crystal; symmetry; functional; formation energy [eV per atom]
ZrIBr2; C2; r2SCAN+rVV10; -1.39
tetragonal Sr2Cu2CoO2S2; I4/mmm; DFT (r2SCAN); -1.56